* Si3N4/Al0.25Ga0.75N structure with polar interfaces, model's 48 N atoms bonded to three Si in the amorphous Si3N4 in a stack: PBEsol on HSE06 geometries (remark: atoms' shifts narrowly missed their lab check; one small model of the interface; includes this model's interface dipole) mean initial-state N 1s core-level shift (CLS), referenced to the average BE inside the Al0.25Ga0.75N -0.46 eV, lowest initial-state N 1s BE shift with respect to the average line position in the Al0.25Ga0.75N interior -1.29 eV, highest initial-state N 1s core-level shift with respect to the mean in the Al0.25Ga0.75N interior 0.18 eV